Simulation summary

DFT (PBEsol) run on La4Lu2IrTe2 in Amm2 finished: mean distance from Lu to its 2 nearest neighbours = 3.219 Å
PBEsol+D3 run on BaN3Cl in P21/m, (010) surface, 4.4 Å film finished: ionization potential = 6.48 eV
r2SCAN meta-GGA run on Pd2Ni3GeSi3 in Amm2, (010) surface, 10.7 Å film finished: work function = 4.78 eV
DFT (PBEsol) run on Cu3O8Ta2 in #2 (remark: not the ground state) finished: formation energy = -1.75 eV per atom